clean (010) face of orthorhombic NiSi (Pnma, shortest axis b), O atom (bonded to 2 O) of intact adsorbed O3, adsorption density 0.89 nm⁻² / PBEsol ΔSCF on r2SCAN+rVV10 geometries (remark: its lab check passed, but had no case like this; the thin slab distorts; the surface is metastable, as it has a lower form; at best metastable, as a reacted form is lower) / binding energy of the O 1s photoemission line (zero at the Fermi level, calibrated using one measured line) 532.74 eV
dehydrated amorphous SiO2 with strained, exposed Si sites and 1.4 free OH/nm², surface O atom (bonded to H and Si; donating an H bond to O; 1.9 Å below the adsorbate-free surface's top heavy atom) beside reacted iPrOH (split into C3H7O (on Si) and H (on O)), adsorption density 0.69 nm⁻² / HSE06 ΔSCF on r2SCAN+rVV10 geometries (remark: its lab check passed, but had no case like this; one small patch, and a learned potential made the glass; the surface is metastable, as it has a lower form; other products may be lower) / O 1s core-level binding energy (CLBE, from the surface's pre-adsorption vacuum level, aligned to one measured peak) 537.80 eV / O 1s relative binding energy (substrate line set to zero) -0.36 eV
amorphous Al2O3 with 7.2 OH per nm², surface O atom (bonded to H and Al, and to Ga of the adsorbate; level with the adsorbate-free surface's top heavy atom) beside intact adsorbed GaCl3, coverage 0.90 per nm² / PBEsol ΔSCF on r2SCAN+rVV10 geometries (remark: its lab check passed, but had no case like this; one small patch, and a learned potential made the glass; the surface is metastable, as it has a lower form; a bond of the surface opens) / O 1s core-level binding energy (CLBE, from the surface's pre-adsorption vacuum level, aligned to one measured peak) 538.00 eV / O 1s relative binding energy (substrate line set to zero) 1.96 eV
gaseous 1-dimethylamino-2-methyl-2-propanol (Hdmamp), O atom (bonded to H and C), one molecule in free space / r2SCAN ΔSCF on r2SCAN+rVV10 geometries / O 1s XPS binding energy on the vacuum scale with single-line experimental calibration 537.72 eV / O 1s binding energy shift relative to O bonded to 2 H in gas-phase H2O -2.18 eV / O 1s initial-state shift vs. O bound to 2 H in H2O(g) -0.63 eV / final-state contribution to the O 1s core-level shift relative to O bonded to 2 H in gas-phase H2O -1.55 eV